First-principles data

Task: estimate the r2SCAN result for an O atom (bonded to 1 In and 2 Ga; 2.95 Å from the defect) at an O vacancy (charge +2; the missing O was bonded to 2 In, 1 Ga and 1 Zn; nearest metals In at 2.4 Å, In at 2.5 Å, Zn at 2.5 Å, Ga at 2.9 Å and Ga at 3.4 Å) in amorphous InGaZnO4 (cooled at 3 K/ps) (remark: such values missed their lab check; a learned potential made the glass).
Answer: C_Q(¹⁷O) 4.73 MHz and asymmetry parameter of the nuclear quadrupole interaction 0.82